formula	space group	functional	calculated density [g cm⁻³]	energy above the convex hull of competing phases [meV atom⁻¹]	crystal binding energy relative to isolated atoms [eV/atom]
Cu2B2SeS3	C2	DFT (r2SCAN)	4.57	21	4.32